1. hexagonal Ti$_{10}$In$_3$Sb$_3$ [P$\bar{6}$2m]: r²SCAN titanium 3d occupation number per atom 3.0, band center ε_3d − E$_F$ of occupied Ti states -1.39 eV, indium 5s occupation number per atom 1.2, band center ε_5s − E$_F$ of occupied In states -6.15 eV, indium 5p occupation number per atom 2.7, band center ε_5p − E$_F$ of occupied In states -2.42 eV
2. cubic Co$_5$RhS$_8$ [F$\bar{4}$3m]: r²SCAN Rh local moment -0.68 μ_B
3. orthorhombic Sr$_2$GaSnBi [Pmmn]: r²SCAN+rVV10 volume per atom 33 A^3/atom
4. monoclinic Na$_2$LiBO$_3$ [C2]: r²SCAN shifted to the HSE06 gap RI at 589 nm (41° from the c axis) 1.52, refractive index n along [010] at λ = 589 nm 1.57, RI at 589 nm (vibration direction 30° from a) 1.57